{"formula": "TaSbO5", "sg": "Pm, #6", "case": "(001) biaxial strain, ε∥ = -4.5%, ε⊥ = 0", "xc": "SevenNet-l3i5 (machine-learned potential)", "remark": "doubtful", "energy relative to the unstrained cell [meV/atom]": 64.47, "mean in-plane stress, positive in tension [GPa]": -13.66}
{"formula": "CoNiSi4", "sg": "P4/mmm, #123", "case": "uniaxially strained by -0.75% along [100]", "xc": "GFN1-xTB (tight binding)", "energy relative to the unstrained cell [meV/atom]": 0.337, "uniaxial stress, positive in tension [GPa]": -0.804}
{"formula": "SnGeSeTe", "sg": "R3m, #160", "case": "under +1.12% shear between [0001] and [1-100]", "xc": "PBE", "energy relative to the unstrained cell [meV/atom]": 0.272, "shear stress [GPa]": 0.285}
{"formula": "Sn4SSe2Te", "sg": "Pmmm, #47", "case": "under +6.75% shear between [001] and [010]", "xc": "rev-vdW-DF2", "energy relative to the unstrained cell [meV/atom]": 4.943, "shear stress [GPa]": 0.803}
{"formula": "LuBa2Cu3O6", "sg": "P4/mmm, #123", "case": "uniaxially strained by +0.8% along [001]", "xc": "r2SCAN", "energy relative to the unstrained cell [meV/atom]": 0.193, "uniaxial stress, positive in tension [GPa]": 0.824}
{"formula": "TiNiAl2", "sg": "I4/mmm", "case": "+3% uniaxial strain along [001]", "xc": "r2SCAN", "remark": "doubtful", "energy relative to the unstrained cell [meV/atom]": -1.678, "uniaxial stress, positive in tension [GPa]": -0.673}
{"formula": "Y2GeO5", "sg": "C2/c, #15", "case": "(001) biaxial strain, ε∥ = +1.6%, ε⊥ = 0", "xc": "PBE", "energy relative to the unstrained cell [meV/atom]": 5.443, "mean in-plane stress, positive in tension [GPa]": 3.990}
{"formula": "TiO2", "sg": "P3121", "case": "-1.5% uniaxial strain along [0001]", "xc": "Buckingham (force field)", "energy relative to the unstrained cell [meV/atom]": 0.324, "uniaxial stress, positive in tension [GPa]": -0.320}
{"formula": "Fe2CoNiB2", "sg": "Pma2, #28", "case": "(001) biaxial strain, ε∥ = +1.5%, ε⊥ = 0", "xc": "PBEsol", "remark": "doubtful", "energy relative to the unstrained cell [meV/atom]": 5.947}
{"formula": "LaPt5", "sg": "P6/mmm, #191", "case": "+1.6% [1-100] uniaxial strain, lateral dimensions fixed", "xc": "PBEsol", "energy relative to the unstrained cell [meV/atom]": 3.955, "uniaxial stress, positive in tension [GPa]": 4.406}
{"formula": "Hf5C2N3", "sg": "R-3m, #166", "case": "biaxial ε∥ = +2.4%, (0001) plane", "xc": "MACE-MPA-0 (machine-learned potential)", "energy relative to the unstrained cell [meV/atom]": 22.71, "mean in-plane stress, positive in tension [GPa]": 12.16}
{"formula": "In5GaBi6", "sg": "P-4m2, #115", "case": "biaxial ε∥ = +0.75%, (100) plane", "xc": "PET-OMAD-S (machine-learned potential)", "energy relative to the unstrained cell [meV/atom]": 0.436, "mean in-plane stress, positive in tension [GPa]": 0.274}
{"formula": "Ti8C5", "sg": "R-3m", "case": "-3.6% biaxial strain in the (0001) plane, other dimensions held", "xc": "GFN1-xTB (tight binding)", "energy relative to the unstrained cell [meV/atom]": 50.49, "mean in-plane stress, positive in tension [GPa]": -21.44}
{"formula": "4H-Ge", "sg": "P6_3/mmc, #194", "case": "biaxial ε∥ = -1.5%, (0001) plane", "xc": "PBEsol", "energy relative to the unstrained cell [meV/atom]": 5.282, "mean in-plane stress, positive in tension [GPa]": -2.515}
{"formula": "ZnSnPAs", "sg": "I2_12_12_1, #24", "case": "biaxial ε∥ = -2%, (001) plane", "xc": "PBE", "energy relative to the unstrained cell [meV/atom]": 6.084, "mean in-plane stress, positive in tension [GPa]": -1.975}
{"formula": "CdZn3S3Se", "sg": "R3m", "case": "+3% biaxial strain in the (0001) plane", "xc": "PBEsol", "energy relative to the unstrained cell [meV/atom]": 14.97, "mean in-plane stress, positive in tension [GPa]": 3.780}